First-principles data

Rb<sub>2</sub>TiF<sub>6</sub> (rubidium titanium fluoride) in P-3m1, no. 164 by r2SCAN+rVV10 -> density ρ 3.97 g cm⁻³, E<sub>hull</sub> (compound itself excluded from the hull) -62 meV atom⁻¹, cohesive energy (E<sub>coh</sub>) 4.91 eV per atom; vs observed: density 3.6 g/cm³
löllingite-type RuAs<sub>2</sub> by r2SCAN+rVV10 -> formation energy per atom -0.5 eV per atom
NaZn(CO3)(OH) in Pc by DFT-r2SCAN -> formation energy per atom -1.6 eV per atom
Li<sub>4</sub>TiS<sub>4</sub> (lithium titanium sulfide) in I-4, no. 82, NM calculation by r2SCAN+rVV10 -> formation energy per atom -1.4 eV per atom
30 nm of Si with 1×10²¹ cm⁻³ As on 1×10¹⁸ cm⁻³ B, after 0.04 s at 1250 °C with 0.8 times the interstitials by PBEsol -> distance the dopant is driven in 6.39 nm, R_□ 184 Ω/sq, abruptness at the junction 0.718 nm/decade, active surface doping concentration 22.0 10¹⁹ cm⁻³
CsAu<sub>2</sub>Ge<sub>2</sub> (cesium gold germanide) in Cmcm, no. 63 by DFT-PBE -> formation energy per atom -0.2 eV per atom
tetragonal B2CRh2U in I4/mmm by DFT-r2SCAN -> formation energy per atom -0.6 eV per atom
Si, doped with 10^20.25 cm⁻³ Ga, grown at 1200 °C with 10^0 bar of hydrogen, annealed at 725 °C by HSE (25% exact exchange in Si, 33% in Ge) -> acceptor ionization energy 0.0513 eV
LaRhGe<sub>3</sub> (lanthanum rhodium germanide) in I4mm, no. 107 by DFT-r2SCAN -> net magnetization 0.0 μB per atom
Y<sub>2</sub>Pd<sub>2</sub>Cd intermetallic in P4/mbm, no. 127 by BEEF-vdW -> density ρ 7.34 g cm⁻³, D(E<sub>F</sub>) 0.83 per eV per atom
MgGa2Te4 in R-3m by vdW-DF3-opt2 -> average volume per atom 31 Å³/atom
NdScTe<sub>3</sub> (neodymium scandium telluride) in R3c, no. 161 by DFT-r2SCAN (remark: 4f levels left out) -> calculated minimum direct band gap 1.15 eV
C15 SrIr<sub>2</sub>, (111) facet by DFT-PBE -> E<sub>vac</sub> − E<sub>F</sub> 2.4 eV
CaAlGeH in R-3m, no. 166 by DFT-HSE06 -> calculated E<sub>gap</sub> 0.6 eV
Si: the Si(001) surface with 1 Cl and 2 F added, and 1 Si removed, structure 65bee3 by PBEsol -> energy change from the start -0.61 eV
Lu<sub>2</sub>Ni<sub>2</sub>In intermetallic in Cmmm, no. 65, (010) facet, NM calculation by r2SCAN+rVV10 -> surface energy γ 1.5 J m-2
LaHfTa<sub>5</sub>Mo<sub>3</sub> intermetallic in P4/nmm, no. 129, (001) facet by DFT-r2SCAN -> E<sub>vac</sub> − E<sub>F</sub> 3.0 eV
SrCu<sub>2</sub>(BO<sub>3</sub>)<sub>2</sub> in I4/mcm, no. 140, oxygen interstitial by DFT-r2SCAN -> binding energy E<sub>b</sub> of one inserted O atom -0.73 eV, ΔV on adding one O atom -4.2 Å3, net cell magnetic moment change ΔM for one added O atom 2 μB, magnitude of the relaxation volume of a single O interstitial 4.2 Å3
ZrCoAs (zirconium cobalt arsenide) in Pnma, no. 62 by DFT-r2SCAN -> density ρ 8.29 g cm⁻³, E<sub>hull</sub> (compound itself excluded from the hull) 35 meV atom⁻¹, cohesive energy (E<sub>coh</sub>) 5.28 eV per atom, D(E<sub>F</sub>) 0.16 per eV per atom
LuThAsTe<sub>2</sub> in Cmcm, no. 63 by DFT-r2SCAN -> density ρ 8.17 g cm⁻³, cohesive energy (E<sub>coh</sub>) 5.01 eV per atom, D(E<sub>F</sub>) 0.025 per eV per atom
0.6-micron-thick Al<sub>3</sub>GaAs<sub>4</sub> with 1E15/cm³ doping by PBE phonon scattering with HSE06-matched bands in an energy-diffusion equation -> drift velocity of electrons at breakdown 0.574 10⁷ cm/s
gamma-GaSe in R3m, no. 160 by r2SCAN+D4 -> formation energy per atom -0.7 eV per atom; vs observed: GaSe (phase not stated): formation enthalpy -161.2 kJ/mol, or -0.8354 eV/atom
threefold F in HfO2, 2 nm on 1.1 nm of SiO2 with a dipole of +0.2 V by HSE06 trap levels in multiphonon rate equations with Poisson's equation -> threshold drift as log₁₀(ΔV<sub>TH</sub>/1 mV) -0.980
LaPt<sub>3</sub> intermetallic in Pm-3m, no. 221 by DFT-PBE -> calculated E<sub>gap</sub> 0.0 eV